compound, space group, system, functional, result
TiWRe2, No. 166, (10-10)-oriented surface, r²SCAN, WF 4.2 eV
Ta5AlSb2, No. 140, (100)-oriented surface, PBEsol, E_surf 1.9 J m-2
Ag3Mg2O3, R-3m, -, r²SCAN, density ρ 7.22 g/cm3; decomposition energy (negative if stable) 64 meV/atom; atomisation energy per atom 4.06 eV per atom; N(EF) 0.17 per eV per atom
SrLaGaSnO6, No. 7, -, HSE06, calculated electronic band gap 4.4 eV